* orthorhombic Y4Au3Ge in Pmm2: DFT-r2SCAN bulk modulus 88 GPa
* trigonal ordered MoSe0.5S1.5(01-13) in P3m1: r²SCAN+rVV10 (remark: may be polar) surface energy 1.23 J/m2
* Y4Ti3SnO14 in R-3m: DFT-HSE06 computed least direct gap 4.86 eV, density 5.36 g/cm³, energy above competing phases 6 meV/atom
* monoclinic Na2CrF4 in P21/c: DFT-HSE06 (remark: the magnetic order is undecided) largest atomic moment 3.11 μB, magnetisation 0.51 T, lead of parallel spins over the best other order 0.0 meV per magnetic atom
* monoclinic NiTeO4 in P2/c: DFT-r2SCAN bulk modulus 170 GPa
* tetragonal Sr2FeAlPO3 in P4/nmm: DFT-r2SCAN energy of formation -2.47 eV/atom
* LiV2O5 in Pmn21: r²SCAN+U lowest optical vibration 60 cm⁻¹
* Ni7GaAs2 in I4/mmm: DFT-r2SCAN ratio of the second-greatest to the greatest of the three principal plasma energies 0.87, share of sunlight that a flat surface absorbs 36 %, transmittance of daylight through a film 10 nm thick 27 %, plasmonic quality −ε1/ε2 at 633 nm 0.48, reflectance at 633 nm 64 %, contrast of the reflectance between polarisations at 633 nm 5 points
* tetragonal Ni7Al in I4/mmm: DFT-r2SCAN volume 10.8 Å³/atom
* trigonal Ca4Ta2O9 in P-3c1: r²SCANh energy of formation -3.34 eV/atom
* Pt2SnBi3 in P21: r²SCAN+rVV10 density 12.67 g/cm³, energy above competing phases 59 meV/atom, cohesive energy 4.18 eV/atom, states at Fermi level 0.50 per eV per atom
* hexagonal BiTa7O19 in P-6c2: a fit to the RPA's screening (on r²SCAN's bands) inverse range of the screening 1.34 Å⁻¹